Compound	Case	Functional	Remark	Ru-O distance in the transition state (breaking bond) [Å]	Magnitude of the transition state's imaginary frequency (rigid slab) [cm-1]	Net Bader charge on the adsorbate in the transition state [e]	Zero-point correction to the forward barrier [eV]
reaction Ru(CF3C(O)CC(CF3)O)(hfac)* → Ru(hfac)* + CF3C(O)CC(CF3)O* on Ru(0001)	hfac: hexafluoroacetylacetonate	rev-vdW-DF2	the barrier may be too low, as DFT didn't follow the whole path; DFT didn't follow the whole path	3.10	22	-2.13	-0.08